First-principles data

## ZrSiC2 (space group P3m1), -3% biaxial strain in the (0001) plane
r2SCAN results
strain normal to the (0001) plane: 2.740 %